{"compound": "Al₃Zr₄", "space_group": "P6/mmm", "system": "Zr on the Al site", "method": "r²SCAN + defect scattering theory", "remark": "not checked against measurements", "residual resistivity in the dilute limit (averaged over directions) [μΩ cm per at.%]": 53.4, "residual resistivity in the dilute limit (along a) [μΩ cm per at.%]": 71.6, "residual resistivity in the dilute limit (along c) [μΩ cm per at.%]": 17.2}
{"compound": "Ru (0001), bare", "system": "reaction RuCp2 → C10H9Ru* + H* (by C-H scission; RuCp2 = bis(cyclopentadienyl)ruthenium) at a full inhibitor layer of aniline (bound by aniline → C6H6N* + ½ H2; 1.9 per nm²), A = 1.57 nm², P = 10 Pa", "method": "transition-state theory on optB88-vdW//r²SCAN+rVV10", "remark": "not checked against measurements; with estimated vibrations", "Arrhenius activation energy of the reaction from the adsorbed state (250 °C) [eV]": 0.44, "log10 of the rate constant of the reaction from the adsorbed state in s⁻¹ (250 °C)": 7.8, "log10 of the reverse rate constant in s⁻¹ (250 °C)": 6.3, "log10 of the reaction probability per collision (250 °C)": -0.4}
{"compound": "dissociative attachment process e + GaHCl₂ → Cl⁻ + GaHCl in the gas phase", "method": "r²SCAN-D4//ωB97X-D3(BJ)", "remark": "not checked against measurements", "thermochemical threshold energy at 0 K [eV]": 0.72}
{"compound": "diamond cubic Si", "system": "substitutional Y, total spin moment of 0 μB in the +1 charge state and 1 μB in the 0 charge state", "method": "HSE", "remark": "such energies were too low in their lab check", "vertical emission energy if radiative (electron capture at charge +1) [eV]": 0.74, "vertical photoionization energy (hole release from charge +1) [eV]": 0.40}
{"compound": "methylated amorphous SiO2 (a model of SiOCH), with 2.8 Si-CH3 and 1.4 OH per nm²", "system": "dichlorodimethylsilane adsorbed, 1.45 nm² cell", "method": "r²SCAN+rVV10", "remark": "not checked against measurements; one patch of a glass that a learned potential made; the slab may have a lower form", "molecular adsorption energy (negative if bound) [eV]": -0.59}
{"compound": "low-density amorphous structure of InGaZnO₄ at 5.53 grams per cubic centimetre", "system": "O atom (neighbours In at 2.09 Å (which has 5 O), In at 2.20 Å (5 O), In at 2.23 Å (6 O), In at 2.30 Å (6 O); 2.4 Å from the defect) at an O vacancy (charge +1; the missing O was bonded to 2 In and 2 Ga; nearest metals Ga at 1.9 Å, In at 2.1 Å, Ga at 2.5 Å, In at 2.6 Å and Ga at 3.4 Å)", "method": "LAK on r²SCAN geometries", "remark": "a learned potential made the glass; this form is never the stable one in HSE06", "net s spin on the atom (in its PAW sphere) [electrons]": 0.007, "net p spin on the atom (in its PAW sphere) [electrons]": 0.046}
{"compound": "amorphous MgSiO₃ network", "system": "reaction Si-O + H2O → Si-OH + H-O of one molecule with one Si-O bond, at one 1.6 Å bond picked for a low transition state, with the attacked Si bonded to 4 O, and the leaving O to 1 Si and 3 Mg at angles of 116°, 118° and 139° to the bond, at the transition state", "method": "r²SCAN+rVV10", "remark": "a learned potential made the glass; other bonds change too; the attacked bond doesn't fully break", "Bader charge of the attacked Si [e]": 3.22, "Bader charge of the leaving O [e]": -1.53, "Bader charge of the molecule's O [e]": -1.40, "Bader charge of the transferred H [e]": 0.66}
{"compound": "gaseous S2F10⁺", "system": "doublet, cation of: disulfur decafluoride", "method": "ωB97X-D3(BJ)", "shortest S-F bond length [Å]": 1.510, "longest S-F bond length [Å]": 1.556, "S-S distance [Å]": 2.866}
{"compound": "amorphous oxide with a metal composition of In:Ga:Zn = 1:3:2", "system": "Ga atom (bonded to 4 O at 1.82 to 1.86 Å) (the highest in coupling of 3 such), quenched structure 7, no defects", "method": "r²SCAN with semicore states", "remark": "such values missed their lab check; a learned potential made the glass", "quadrupole coupling C_Q of ⁷¹Ga [MHz]": 12.0}
{"compound": "gaseous 4-ClC6H4NH2", "system": "name: 4-chloroaniline", "method": "ωB97X-D3(BJ)", "zero-point energy [eV]": 2.962}
{"compound": "lattice diffusion of Ni in fcc Cu", "method": "GGA-PBEsol", "remark": "the same calculation in r2SCAN missed its lab check", "energy of the substitutional Ni above the most stable state of Ni there [eV]": 0.00, "energy of the pair of substitutional Ni and a vacancy on Cu sites above the most stable state of Ni there [eV]": 1.24}
{"compound": "elementary step CHNC(CH₃)NC* → CH₃C(N)NC* + CH* on CoAl(110) with mixed Al/Co termination", "method": "rev-vdW-DF2", "remark": "not checked against measurements; the program warned about an electronic state", "reaction energy (each species adsorbed separately) [eV]": -0.60}
{"compound": "fluorinated (1̄11) surface of monoclinic HfO₂ with 18.3 fluorine atoms per square nanometer", "system": "one impact of a neutral 50 eV Ar atom, perpendicular impact on a slab at 0 K, lateral offsets of 1.14 Å from F lying 1.0 Å above the uppermost host atom and 1.30 Å from Hf lying 0.5 Å below it, depth positive below that atom", "method": "r²SCAN molecular dynamics", "remark": "one trajectory, not a mean", "gain in potential energy (at 27.4 fs) [eV]": 21.88, "gain in potential energy (at 28.3 fs) [eV]": 22.55, "gain in potential energy (at 45.5 fs) [eV]": 26.53, "gain in potential energy (at 114.2 fs) [eV]": 28.41, "gain in potential energy (at 239.1 fs) [eV]": 25.34, "gain in potential energy (at 323.1 fs) [eV]": 20.45}
{"compound": "Mo", "space_group": "Im3̄m", "system": "free-standing 0.67 nm thick (110) film, 3 layers of atoms, upper face decorated with ordered chlorine adatoms at an areal density of 7.1 nm⁻²", "method": "r²SCAN", "relaxed interlayer spacing (layers 1 and 2 from the top) [Å]": 2.196, "relaxed interlayer spacing (layers 2 and 3 from the top) [Å]": 2.152}
{"compound": "zincblende GaAs", "system": "Sn incorporated on the As sublattice, most stable geometry for each charge state", "method": "DD-r²SCAN", "isotropic principal value of the elastic dipole (positive if it expands the crystal) (charge -1, Fermi level at the valence band top) [eV]": 6.0}
{"compound": "an isolated pair of neutral Sc and As atoms", "system": "lowest electronic state found, spin-unrestricted", "method": "scalar-relativistic r²SCAN", "expectation value of S² (2 Å apart)": 0.00, "expectation value of S² (2.2 Å apart)": 0.00}
{"compound": "clean (111)-oriented platinum surface", "system": "one impact of a neutral 6.8 eV Xe atom, incident axis tilted 30° from the surface normal, two top-layer Pt atoms 0.92 and 1.86 Å off axis, slab T = 0 K, at the time step of largest force on the projectile", "method": "r²SCAN", "remark": "not checked against measurements; one trajectory, not a mean", "potential energy (relative to the slab at rest and the projectile far away) [eV]": 3.85}
{"compound": "W (110), bare", "system": "butyl(dimethylamino)dimethylsilane adsorbed, A = 1.13 nm², P = 10 Pa", "method": "transition-state theory on r²SCAN+rVV10", "remark": "crowded by its periodic images", "log10 of the equilibrium fractional coverage by the intact molecule, ignoring reactions (250 °C)": -0.1}
{"compound": "amorphous In-Ga-Zn oxide (In:Ga:Zn = 2:1:1)", "system": "O atom (bonded to 2 In and 2 Ga; 3.56 Å from the defect) at interstitial H (charge +1; as a hydroxyl; nearest metals In at 2.6 Å, In at 2.8 Å, Ga at 2.8 Å, In at 2.9 Å and Ga at 3.1 Å)", "method": "r²SCAN", "remark": "not checked against measurements; a learned potential made the glass; without the cell's charged background, about 0.2 eV higher per unit of positive charge; with the core hole its sign may differ", "initial-state O 1s binding-energy shift (relative to its element's mean in the defect-free film) [eV]": 0.59, "initial-state O 1s binding-energy shift (relative to the same atom without the defect) [eV]": 0.27}
{"compound": "amorphous oxide with a metal composition of In:Ga:Zn = 1:3:6", "system": "Zn atom (bonded to 4 O at 1.97 to 2.03 Å), quenched structure 3, no defects", "method": "LAK on r²SCAN geometries", "remark": "such values missed their lab check; a learned potential made the glass", "quadrupole coupling C_Q of ⁶⁷Zn [MHz]": 17.1}
{"compound": "PuNi3-type Ir₃Y", "system": "geometry optimized at the r²SCAN level", "method": "HSE", "ballistic conductance per area (across the (0001) plane) [×10¹⁵ S/m²]": 0.484, "ballistic conductance per area (across the (10-10) plane) [×10¹⁵ S/m²]": 0.455, "ballistic conductance per area (across the (11-20) plane) [×10¹⁵ S/m²]": 0.455, "ballistic conductance per area (across the (10-11) plane) [×10¹⁵ S/m²]": 0.463}
{"compound": "dissociative attachment of a free electron to GeHF₃ (gas phase, products GeF₃⁻ and H)", "method": "ωB97M-V//ωB97X-D3(BJ)", "remark": "not checked against measurements", "thermochemical threshold energy at 0 K [eV]": -0.24}
{"compound": "Al-doped, O-deficient anatase TiO₂ (2 Al_Ti + 1 V_O in 12 f.u.)", "system": "one special quasirandom structure, stress-free, space group P1, ideal anatase axes ordered a ≤ b, monodomain, fixed strain, T = 0 K", "method": "GGA-PBEsol", "remark": "the same calculation in r2SCAN+rVV10 missed its lab check", "mean static permittivity": 33.1, "static permittivity along a": 32.8, "static permittivity along b": 44.8, "static permittivity along c": 21.6}
{"compound": "amorphous In-Ga mixed oxide with a molar In-to-Ga ratio of 2:1", "system": "Ga atom (bonded to 4 O; 3.05 Å from the defect) at an O vacancy holding one H (charge +1; as H on metal; the missing O was bonded to 1 In and 2 Ga; nearest metals Ga at 2.1 Å, Ga at 2.5 Å, In at 3.1 Å, Ga at 3.2 Å and Ga at 3.6 Å)", "method": "LAK on r²SCAN geometries", "remark": "such values missed their lab check; a learned potential made the glass", "quadrupole coupling C_Q of ⁷¹Ga [MHz]": -7.6}
{"compound": "amorphous oxide with a metal composition of In:Ga:Zn = 1:1:4", "system": "Ga atom (bonded to 3 O and 1 H; to 4 O without the defect; 1.87 Å from the defect) at an O vacancy holding one H (charge +1; as H on metal; the missing O was bonded to 2 Ga and 1 Zn; nearest metals Zn at 1.9 Å, Ga at 1.9 Å, Ga at 1.9 Å, Ga at 3.2 Å and Ga at 3.4 Å)", "method": "r²SCAN", "remark": "such values missed their lab check; a learned potential made the glass", "quadrupole coupling C_Q of ⁷¹Ga [MHz]": 33.7, "field-gradient asymmetry η": 0.27}
{"compound": "HCl adsorbed on bare MgO(100)", "system": "coverage 0.71 per nm², reacted: split into Cl (on Mg) and H (on O), 1 Cl-H bond opened", "method": "HSE06-D3//r²SCAN+rVV10", "remark": "not checked against measurements", "reactive adsorption energy from the gas (negative if exothermic) [eV]": -1.49}
{"compound": "Br⁺ fragment ion production via e⁻ + WOBr₃ → WOBr₂ + Br⁺ + 2e⁻ in the gas phase", "method": "r²SCAN-D4//ωB97X-D3(BJ)", "remark": "not checked against measurements; a ground state's spin is unsure", "thermochemical threshold energy at 0 K [eV]": 15.17}
{"compound": "aqueous [Ru(C2H5O7P2)(H2O)4]", "system": "octahedral, doublet, ligand bound by 2 phosphoryl O, protonated at alcohol O and phosphoryl O; ligand, in any protonation state: 1-hydroxyethane-1,1-diphosphonate", "method": "ωB97M-V/SMD//B3LYP-D4 with no outer waters", "HOMO energy [eV]": -9.398, "LUMO energy (may be a diffuse state) [eV]": -0.892, "continuum solvation energy [kJ/mol]": -339.8, "dipole moment [D]": 26.63}
{"compound": "the aqueous cleavage of the Si-N bond of Si(NHSiH3)2(OH)-NHSiH3 (a cluster model of silicon nitride) by HF", "system": "3 further explicit waters, etchant at 1 mol/L, associative path", "method": "B3LYP-D4/C-PCM", "remark": "this method missed its lab check; ωB97M-V's Si-N barriers are far below those from measured etch rates", "Gibbs energy rise at 25 °C (between the two points that set ωB97M-V's barrier) [kJ/mol]": 55.9}
{"compound": "interstitial N inside the layer in free-standing monolayer ZrNCl (β)", "method": "rev-vdW-DF2", "remark": "not checked against measurements", "binding energy of the free neutral atom to the sheet (positive if bound) [eV]": 1.77}
{"compound": "gallium and tantalum co-doped Hf₀.₅Zr₀.₅O₂, antipolar orthorhombic phase (Pbca), at 12.5% and 12.5% of cation sites, respectively", "system": "fully relaxed, single Hf₁₂Zr₁₂Ga₄Ta₄O₆₄ SQS", "method": "DFT-LDA", "remark": "not checked against measurements", "energy relative to the polar Pca21 phase [meV per formula unit]": 6.8}
{"compound": "LaPt", "space_group": "Cmcm", "method": "RPBE + Boltzmann transport", "remark": "the same calculation in r2SCAN missed its lab check", "electron mean free path at 295 K, as ρλ over the phonon-limited resistivity (along a) [nm]": 6.83, "electron mean free path at 295 K, as ρλ over the phonon-limited resistivity (along b) [nm]": 7.20, "electron mean free path at 295 K, as ρλ over the phonon-limited resistivity (along c) [nm]": 7.06, "current-weighted electron mean free path at 295 K (along a) [nm]": 7.41, "current-weighted electron mean free path at 295 K (along b) [nm]": 7.70, "current-weighted electron mean free path at 295 K (along c) [nm]": 7.31}